AcCuMgS3 in Cmcm / HSEsol / computed electronic band gap: 2.2 eV